Calculated properties

According to PBEsol, randomly distributed Ar_Sc substitutional defects in scandium trialuminide (Al3Sc) in Pm-3m, cubic (5.8 per 100 lattice sites, or 23% of the Sc sites) (remark: many defects may have changed form on relaxing) has a minimum interatomic distance r_min for Ar-Ar pairs of 2.73 Å, a d_min(Ar–Sc) of 3.29 Å, a d_min(Ar–Al) of 2.36 Å, a minimum interatomic distance r_min for Sc-Sc pairs of 3.72 Å, a d_min(Sc–Al) of 2.75 Å and a minimum interatomic distance r_min for Al-Al pairs of 2.46 Å.